| Crystal | Space group | Case | Theory | Remark | Formation energy from the elements [eV atom⁻¹] |
|---|---|---|---|---|---|
| VMoAs4 | Cm | - | HSE06 | doubtful: it includes the strain energy of another functional's geometry | -0.40 |
| Mo8C3P | P422 | - | PET-OMat-S (machine-learned potential) | - | 0.09 |
| Ti4Ru5Sn | P4/mmm | - | r²SCAN | - | -0.71 |
| Re3S3Se2Te | Cm | - | PET-OMAD-S (machine-learned potential) | doubtful: it includes the strain energy of another functional's geometry | -0.21 |
| RhAl6Ge2 | P-62m | - | HSE06 | doubtful: it includes the strain energy of another functional's geometry | -0.33 |
| Fe3Ir | Pmmn | - | PBEsol | doubtful | -0.08 |
| Y3Sc2InN6 | Cmmm | - | r²SCAN | - | -1.63 |
| Fr4NaLi3Te4 | I-42m | - | r²SCAN | - | -1.21 |
| Ti2RhPtCuAgAl2 | I-4 | - | r²SCAN | - | -0.64 |
| Cs2TaBr2I4 | C2/m | - | SevenNet-l3i5 (machine-learned potential) | - | -1.22 |
| NbWO4 | I4_1md | - | HSE06 | doubtful: it includes the strain energy of another functional's geometry | -2.21 |
| Sc6Ru5Sn | Immm | - | r2SCAN+D3(BJ) | - | -0.68 |
| Ag2Zn2InGaS6 | P1 | - | vdW-DF2 | - | -0.70 |
| SnSiGe2C | Cm | - | BLYP | doubtful: it includes the strain energy of another functional's geometry | 0.57 |
| Sn2PtS6 | C2/m | two-dimensional crystal, 1L nanosheet | SevenNet-0+D3(BJ) (machine-learned potential) | - | -0.40 |
| Sc8Te5S3Se2 | P1 | - | MACE-MPA-0 (machine-learned potential) | - | -1.49 |